DFT results

(110)-oriented NiF2 surface, top Ni atom (originally bonded to 5 F) carrying 1 TMEDA (TMEDA = tetramethylethylenediamine), cell area 1.20 nm²
functional: r2SCAN+rVV10
Bader charge q of the nickel atom: 1.41 e
total ligand charge from Bader analysis: 0.33 e
Δz of the Ni atom (positive outward): 0.27 Å
minimum bond length of the Ni atom to the surface: 2.00 Å
number of remaining Ni–surface bonds: 5